Calculated properties

[DFT (r2SCAN)] Sc₆Al₂CN in Fm3̄m: 11 component of the elastic stiffness tensor in Voigt notation = 238 GPa, 12 component of the elastic stiffness tensor in Voigt notation = 47.7 GPa, 44 component of the elastic stiffness tensor in Voigt notation = 91.3 GPa
[DFT (r2SCAN)] Hf₂Pd₃Cu₂ in C2/m: 46 component of the elastic stiffness tensor in Voigt notation = 0.0 GPa